Y2O2(CN2) [P-3m1]
functional: DFT (r2SCAN)
distance between the nearest carbon and nitrogen atoms: 1.23 angstrom
distance between the nearest yttrium and oxygen atoms: 2.22 angstrom

alpha-Al2O3 [R-3c], C on Al's site next to interstitial O
functional: hybrid DFT (HSE06)
remark: C_Al–O_i(-7) is lower with its parts further apart; the host may rearrange around C_Al–O_i(-7); some electrons of C_Al–O_i(-7) may be the host's own; C_Al–O_i(-7) may not be converged; the host may rearrange around C_Al(-3)
pairing energy for Fermi energy at the conduction band edge (isolated defects minus complex): 0.73 eV

wurtzite GaN [P63mc], B on Ga's site next to interstitial Ga
functional: hybrid DFT (HSE06)
pairing energy for B_Ga× + Ga_i• -> (B_Ga-Ga_i)• (isolated defects minus complex): 3.51 eV
pairing energy for B_Ga× + Ga_i• + e⁻ -> (B_Ga-Ga_i)× (isolated defects minus complex): 3.66 eV

L12 YIn3 (111) surface, YIn3 termination above YIn3
functional: DFT (r2SCAN)
workfunction: 4.00 eV

PtGe2 (110) surface [Pnnm], Ge termination above Ge and 2 Pt
functional: DFT (r2SCAN)
surface energy per unit area: 0.99 J/m2

rhombohedral BS, substitutional O on the S site, in the growth that favours it most
functional: r²SCAN+rVV10 with HSE06 band edges
ΔHf (EF = E_VBM + Eg/2): 1.99 eV

CdZn3Se4 [Amm2], Se-on-Cd antisite
functional: r²SCAN+rVV10 with HSE06 band edges
remark: further charges may be stable
free-to-bound emission linewidth at 300 K (electron capture in charge state +1): 0.41 eV

Sr3SiO5 (100) surface [P4/ncc], Sr termination above O
functional: DFT (r2SCAN)
surface energy per unit area: 1.01 J/m2

Cu2UO2(PO4)2 (20-1) surface [C2/m], O termination above P, 2 O and O
functional: DFT (r2SCAN)
site-projected magnetic moment of the outermost Cu atoms: 0.68 μ_B

Ca3Ge2As4 [P21/c], substitutional S on the As site, site 4e at 0.0 0.56 0.75
functional: DD-RSH-CAM
charge-state transition level (+1/-1) referenced to the VBM: 1.09 eV
charge-state transition level (+1/-1) under the CBM: 0.17 eV

TbSnGe [Cmcm], neutral vacant Tb site, Tb-rich
functional: DFT (r2SCAN)
defect formation enthalpy ΔHf: 4.30 eV

EuPt2Si2 [P4/nmm]
functional: DFT (r2SCAN)
density of states at the Fermi energy including spin-orbit interaction: 0.96 per eV per atom

double perovskite Sr2CaIrO6 (10-1) surface, O termination above O
functional: DFT (r2SCAN)
energy of occupied surface states above the valence band maximum: 0.51 eV
mean of the two principal surface stresses (tension positive): 0.3 N/m

bulk 2H-MoS2, migration of the Al interstitial, q = +1
functional: CCSD(T) embedded in RPA+
remark: The program warned of gap_may_close; The program warned of embedding_orbital_count_uncertain and gap_may_close; this method missed its lab check
E_mig (within the (0 0 1) plane): 1.32 eV

Bi2SeS2 (101) surface [Immm], Bi termination above S, from the bulk band edges
functional: r²SCAN+rVV10
E_vac − E_VBM: 4.92 eV

baddeleyite-type HfO2, Ca-Y pair (Ca_Hf–Y_Hf)
functional: PBE0
remark: the host may rearrange around Ca_Hf–Y_Hf(-1); the host may rearrange around Ca_Hf(0)
pairing energy for Ca_Hf× + Y_Hf′ -> (Ca_Hf-Y_Hf)′ (isolated defects minus complex): 0.49 eV

SrCaCrF7 (010) surface [Pnma], F termination above F and SrCaCrF3
functional: r²SCAN+U
site-projected magnetic moment of the outermost Cr atoms: 2.38 μ_B

ternary skutterudite Co2Ge3Te3, substitutional As on the Te site, site 18f at 0.05 0.6 0.6, in the growth that favours it most
functional: r²SCAN with HSE06 band edges
remark: further charges may be stable
E_f(q = +1, EF = E_VBM): 0.62 eV
E_f(q = -1, EF = E_VBM): 0.74 eV

Ba7Ga4Sb9 (010) surface [Pmmn], Ba termination above Sb and 2 Sb
functional: r²SCAN+rVV10
perpendicular relaxation of the outermost barium atoms away from the slab's central plane: -0.41 angstrom

BaLaCuS3 (100) surface [Pnma], half a plane of Cu termination above S, Ba, S, S, La, La, S, S, Ba, S and 2 Cu, from the bulk band edges
functional: DFT (r2SCAN)
electron affinity: 3.04 eV

UCuGa (0001) surface [P63/mmc], half a plane of U termination above CuGa
functional: DFT (r2SCAN)
surface energy per unit area: 1.39 J/m2

Y(BH4)3 [Fm-3c], substitutional Be on the B site
functional: r²SCAN with HSE06 band edges
charge-state transition level (+1/-1) referenced to the VBM: 3.90 eV
charge-state transition level (+1/-1) under the CBM: 1.99 eV

CdZnSe2 [R3m], Cd self-interstitial
functional: hybrid DFT (HSE06)
remark: further charges may be stable
charge-state transition level (+2/+1) referenced to the VBM: 1.66 eV
charge-state transition level (+2/+1) under the CBM: 0.07 eV
charge-state transition level (+1/0) referenced to the VBM: 1.71 eV
charge-state transition level (+1/0) under the CBM: 0.02 eV

antiperovskite Mn3SnN (110) surface [Pm-3m], half a plane of Mn termination above MnSnN
functional: DFT (r2SCAN)
workfunction: 4.07 eV

FeNi3 (10-10) surface [P63/mmc], FeNi termination above 2 Ni
functional: DFT (r2SCAN)
perpendicular relaxation of the outermost nickel atoms away from the slab's central plane: -0.10 angstrom
perpendicular relaxation of the outermost iron atoms away from the slab's central plane: -0.12 angstrom

Cu2CdGeTeS3 [Cm], substitutional Pm on the Cd site
functional: r²SCAN with HSE06 band edges
remark: 4f levels left out
charge-state transition level (+1/0) referenced to the VBM: 1.19 eV
charge-state transition level (+1/0) under the CBM: 0.01 eV

CaBr2·6H2O [P321], substitutional N on the O site, site 3e at 0.3 0 0
functional: hybrid DFT (HSE06)
remark: further charges may be stable
charge-state transition level (+1/-1) referenced to the VBM: 1.61 eV
charge-state transition level (+1/-1) under the CBM: 3.76 eV

As2Se2S (10-17) surface [R-3m], Se termination above As, from the bulk band edges
functional: hybrid DFT (HSE06)
electron affinity: 4.53 eV

Zr3GeO8 [I-42m], Zr-on-Ge antisite
functional: DD-RSH-CAM
charge-state transition level (+2/0) referenced to the VBM: 1.44 eV
charge-state transition level (+2/0) under the CBM: 5.30 eV

TiVF6 (110) surface [Fm-3m], 2 F termination above TiVF2, from the bulk band edges
functional: hybrid DFT (HSE06)
E_vac − E_VBM: 5.90 eV

Zn3Se2S (010) surface [Cc], Zn2Se2 termination above Zn2SeS and, on the other side, Zn2SeS termination above Zn2SeS
functional: DFT (r2SCAN)
averaged surface energy E_surf: 0.45 J/m2
half the trace of the mean surface stress tensor (tensile positive): 0.3 N/m

BaO3 (100) surface [Aea2], O termination above BaO
functional: DFT (r2SCAN)
surface energy per unit area: 0.44 J/m2